Al4N2AsSb (space group Pmm2), ε_biax = +2% in the (100) plane by r²SCAN => cell length b 7.462 Å, lattice constant c 5.501 Å
C14H4S12 (space group P-1), uniaxial strain ε = +3% along [010] by HSE06+D3 => cell length b 6.726 Å, average nearest-neighbor distance 1.432 Å, shortest C–neighbor distance in the first coordination shell 1.085 Å, d_max from C to its first coordination shell 1.349 Å